First-principles data

Si7C [P-4m2], (110) biaxial strain, ε = -1.6% / Tersoff (force field) / V/N: 17 Å³/atom
PtNiCuAl3 [P4mm] / LDA / V/N: 13 Å³/atom
hexagonal diamond Si [P63/mmc] / spline MEAM (force field) / lowest q = 0 optical phonon frequency ν_opt (minus sign if imaginary): 156.0 cm⁻¹
Zn3Al2O6 [R3m] / HSE06 / computed electronic band gap: 3.5 eV
K2Cd2OSe2 [C2/m], (010) biaxial strain, ε = +3% / PBEsol / V/N: 26 Å³/atom
Fr2KIBr2 [C2/m] / mBEEF (remark: doubtful) / hole eff. mass (directional harmonic avg.): 2.397 m₀
Au3Cu [Pm-3m] / HSE06 / lowest q = 0 optical phonon frequency ν_opt (minus sign if imaginary): 85.21 cm⁻¹
YHf2N3 [P-3m1], +1% uniaxial strain along [0001] / r2SCAN / density of electronic states g(E) within roughly 0.2 eV on either side of the Fermi level: 0.242 states/eV per atom / E_strain: 1.444 meV/atom / uniaxial tensile stress (negative in compression): 3.737 GPa
Ta2ZrN3 [Ima2] / PBEsol / ΔEf: -1.5 eV atom⁻¹
BaCaNiSbO6 [F-43m] / r2SCAN (remark: doubtful: the cell and its end members may not have kept one structure) / excess enthalpy over a mechanical mixture of Fm-3m Ba2NiSbO6 and Fm-3m Ca2NiSbO6: 22.72 meV/atom
Sc2InAlN4 [R-3m], +2% strain applied along the [0001] axis / PET-MAD-S 1.6 (machine-learned potential) / V/N: 11 Å³/atom
MnRe3Ga4Si4 [I4mm] / r2SCAN / V/N: 13 Å³/atom
LaTi2Si4 [I4/mmm], at the lattice parameters of LaTi2Ga4 / SOGGA / density of electronic states g(E) within roughly 0.2 eV on either side of the Fermi level: 0.519 states/eV per atom
Pt2ZnGa2 [P-3m1] / PBEsol / lowest q = 0 optical phonon frequency ν_opt (minus sign if imaginary): 85.90 cm⁻¹ / basal-plane ρe-ph at 300 K: 9.620 micro-ohm cm / phonon-limited resistivity along the c axis at 300 K: 13.71 micro-ohm cm / electron-phonon coupling constant λ: 0.380 / electronic MFP λe (T = 300 K): 11.11 nm
Ga4In2PSb5 [P3m1], (11-20) biaxial strain, ε = +1.2% / r2SCAN / length of lattice vector a: 4.393 Å / c lattice constant: 21.71 Å / ρ: 5.309 g/cm3 / mean nearest-neighbour (NN) spacing: 2.640 Å / distance from antimony to the closest atom in its first coordination shell: 2.668 Å / longest center-to-vertex distance in the Sb coordination polyhedron: 2.839 Å
Ge5Sb3 [Pm-3m] / MACE-MPA-0 (machine-learned potential) / V/N: 24 Å³/atom